DFT results

We ran r²SCAN on MgAl2Se3S [Cm] and found that its average electron effective mass is 0.25 mₑ.